Simulation summary

- θ-Al2O3 (C2/m), (100) surface, 17.4 Å film: PBE specific surface energy 0.62 J/m² [experimental value: Al2O3 (phase not stated): mean surface energy = 0.905 J/m² (face)]
- Au9HgSn2 (C2), (100) surface, 13.1 Å film: PET-OMat-S (machine-learned potential) specific surface energy 0.39 J/m²
- In2Ga2AlSbAs4 (Cm): PBE energy of mixing ΔE_mix (reference states: In2Ga2AlSb5 and In2Ga2AlAs5, both in space group Cm) 9.971 meV per atom
- (010)-oriented O4PtRh surface (Cmmm, no. 65), film thickness 9.6 Å: PBEsol work function φ 6.56 eV
- Pt4SSe4Te3 (Pm, no. 6): rev-vdW-DF2 formation energy from the elements -0.11 eV/atom
- reidite (zirconium silicate) (I4_1/a, no. 88), (001) surface, film thickness 7.8 Å: HSE06@PBE EA 2.42 eV
- Al2As3Ga4P3 (P1, no. 1), neutral Ga_Al (next to 1 As and 3 P), simulation box of 36 atoms: r2SCAN mean outward relaxation of the nearest neighbours around the defect -0.001 Å, maximum host-atom displacement 0.004 Å
- Ag2InGaO4 (P2/m), neutral Ga-on-Ag antisite (site 2 of 2), 32-atom cell: PBEsol mean outward relaxation of the nearest neighbours around the defect -0.067 Å, maximum host-atom displacement 0.080 Å
- HfNbTe6Zr, 2D form: PBE (remark: doubtful) electronic DOS in a window of about ±0.4 eV centered on the Fermi energy 0.469 states/eV per atom
- GeSi3W2 (P4mm, no. 99): MACE-MPA-0 (machine-learned potential) minimum optical phonon frequency ω_min at the Γ point (imaginary modes negative) 110.3 cm^-1
- (010)-oriented CrHfN3Ti surface (Imm2, no. 44), film thickness 4.3 Å: vdW-DF-cx magnetization M 0.50 μ_B/atom
- InGaCuO4 (R3m), neutral In vacancy, 28-atom cell, from the pure elements: PBE formation energy 5.33 eV
- BiSbSnTe4, 2D form: PBE (remark: doubtful: it includes the strain energy of another functional's geometry) formation energy from the elements -0.18 eV/atom
- LiF (Fm-3m): PBE cell length a 4.068 Å [experimental value: a = 4.01 Å]
- MnSe3Th (Cmcm, no. 63), P_Se (5-fold site), 16.7% P-doped: r2SCAN (remark: not the ground state; doubtful: it relaxed to a cell whose proportions differ from the given one's by over 8%) electronic DOS in a window of about ±0.4 eV centered on the Fermi energy 0.307 states/eV per atom, spin polarization near E_F 88.40 %, net magnetic moment of the simulation cell (spin only) 9.01 Bohr magnetons, largest local spin magnetic moment μ_spin 4.232 Bohr magnetons
- α-alane (aluminum hydride), (11-20) surface, film thickness 4.5 Å: PBE+D3 EA 3.38 eV